DFT results

hexagonal Mg₂₇ThB₅₆ (P6/m) was studied in DFT (r2SCAN), where its mean atomic volume equals 9.8 Å³ per atom. The (331) surface of WCo6Ga (Fm-3m) was studied in DFT (r2SCAN), where its E_surf equals 2.46 J/m². RbReO4 (Pnma) was studied in hybrid DFT (HSE06), where its calculated VBM–CBM gap equals 5.97 eV. tetragonal Ac₂Se₃ (I-42d) was studied in hybrid DFT (HSE06), where its net magnetization equals 0.00 μ_B/atom. triclinic Mo₈GdCa₇Sr₈Ba₈O₄₇N (P1) was studied in DFT (r2SCAN) (remark: the magnetic order is undecided), where its net magnetization equals 0.09 μ_B/atom. Within hybrid DFT (HSE06), BiHf17Sn6O48 (C2) is found to have a calculated fundamental gap including spin–orbit effects of 1.90 eV. Within r²SCAN+rVV10, monoclinic Sn₃SrSe₄ (Pm) is found to have a density of 5.66 g/cm^3, a ΔE vs. competing phases of 31 meV/atom and a cohesive energy of 3.80 eV/atom. YCI (C2/m) was studied in r²SCAN+rVV10, where its net magnetization equals 0.00 μ_B/atom. monoclinic SnHfCu₃NaO₆ (C2) was studied in DFT (r2SCAN), where its ΔH_f equals -1.81 eV/atom. Mn2FeGe3 (Cmmm) was studied in DFT (r2SCAN), where its bulk modulus K equals 128 GPa. A neutral Se vacancy in spinel Sc₂CdSe₄ was studied in r²SCAN+rVV10, where its M_tot(with vacancy) − M_tot(pristine) equals 0.00 μB. RbZr2N3 (I4/mmm) was studied in hybrid DFT (HSE06), where its ΔH_f equals -1.35 eV/atom. monoclinic Hg₂AgBa₂CsTe₂Se₂F₂ (Cm) was studied in r²SCAN+rVV10, where its shear elastic modulus equals 14 GPa and its modulus of elasticity in tension equals 37 GPa. The (0001) surface of trigonal Ag₃Fe₂B (P-3m1) was studied in DFT (r2SCAN), where its E_surf equals 0.94 J/m². Within r²SCAN+U, NaLa2FeO6 (P21/c) is found to have a density of 6.00 g/cm^3 and a ΔE vs. competing phases of 6 meV/atom. The (210) surface of cubic TlBH₄ (F-43m) was studied in band alignment in G0W0 (on r²SCAN's bands) (remark: about 0.3 eV more on a face of like energy), where its G0W0 ionization potential of the most stable surface equals 7.72 eV and its electron affinity χ of the lowest-energy surface from G_0W_0 equals 1.59 eV. rhombohedral Mo₆CeSe₆S₂ (R-3) was studied in DFT-PBEsol, where its density equals 7.20 g/cm^3. Within DFT (r2SCAN), NiAs-type IrSb is found to have a mean atomic volume of 19.6 Å³ per atom. Within DFT (r2SCAN), orthorhombic Y₃SbO₇ (Cmcm) is found to have a mean atomic volume of 13.2 Å³ per atom. The (10-10) surface of trigonal Mg₃Si₂Te₆ (P-31c) was studied in DFT (r2SCAN), where its E_surf equals 0.33 J/m². A H interstitial in tetragonal ZnAg₂SiTe₄ (I-4) was studied in the study of a defect (r²SCAN, against HSE06's band edges), where its mid-gap defect formation energy in the most favourable chemical-potential limit equals 1.61 eV. Within DFT (r2SCAN), the (10-2) surface of monoclinic ordered Sn₀.₁Si₀.₉ (P2/c) is found to have an E_surf of 1.35 J/m². Within DFT (r2SCAN), orthorhombic InNi₄Y (Cmmm) is found to have a net magnetization of 0.00 μ_B/atom. Within DFT (r2SCAN), Zn7Ge(SH)12F4 (C2) is found to have an E_ST(h⁺) of 1.08 eV and a hole polaron level above the VBM of 2.43 eV.